crystal & space group & method & remark & result \\
\hline
R-3m CuAlO2(01-12) on F-43m CdS(110) & - & r2SCAN+rVV10 with HSE06 band edges & - & band offset VBM(CuAlO$_2$) − VBM(CdS) 0.339 eV; band offset CBM(CuAlO$_2$) − CBM(CdS) 1.73 eV \\
CsScHf$_3$Zr$_8$N$_{16}$ & P$\bar{3}$m1, #164 & r²SCAN & - & shear modulus G 24 GPa; elastic modulus (E) 62 GPa \\
hexagonal MoC(11$\bar{2}$0) grown on tetragonal SnO$_2$(101), lattice match 2 & - & r2SCAN+rVV10 & this method failed a lab check: work of separation & ideal work of separation 2.67 J m-2 \\
β-Al$_{0.25}$In$_{0.5}$Ga$_{1.25}$O$_3$/β-(Al$_x$Ga$_{1-x}$)$_2$O$_3$ (x = 0.625) interface, pseudomorphic on β-Ga$_2$O$_3$(010) & - & a dielectric-dependent hybrid + SOC & - & band offset CBM(β-Al$_{1.25}$Ga$_{0.75}$O$_3$) − CBM(β-Al$_{0.25}$In$_{0.5}$Ga$_{1.25}$O$_3$) 1.57 eV; calculated band gap E$_g$ of β-Al$_{0.25}$In$_{0.5}$Ga$_{1.25}$O$_3$ 4.58 eV; calculated band gap E$_g$ of β-Al$_{1.25}$Ga$_{0.75}$O$_3$ 6.37 eV \\